Simulation summary

Formula  Space group  Functional  Result
InCo2Ti2  #65  r2SCAN  shortest Ti–Co bond length 2.48 Å; shortest Co–In bond length 2.56 Å
Pd5V  #38  r2SCAN  shortest V–Pd bond length 2.64 Å; minimum Pd–Pd interatomic distance 2.70 Å
Fe2Mo2Y  #139  r2SCAN  shortest Mo–Fe bond length 2.41 Å; shortest Y–Fe bond length 3.18 Å
Ag3SeF  R3  r2SCAN  shortest Ag–F bond length 2.28 Å; shortest Ag–Se bond length 2.61 Å
In3CuPt2YGd2  #38  r2SCAN  shortest Cu–In bond length 2.70 Å; shortest Pt–In bond length 2.92 Å; shortest Gd–Pt bond length 2.99 Å; shortest Y–Pt bond length 3.00 Å
LaLiCs2I6  #164  r²SCAN+rVV10  shortest Li–I bond length 3.01 Å; shortest La–I bond length 3.13 Å; shortest Cs–I bond length 4.18 Å
Cu4MgGe  #216  r2SCAN  minimum Cu–Cu interatomic distance 2.42 Å; shortest Cu–Ge bond length 2.85 Å; shortest Mg–Cu bond length 2.85 Å
Mg  #139  r2SCAN  minimum Mg–Mg interatomic distance 3.08 Å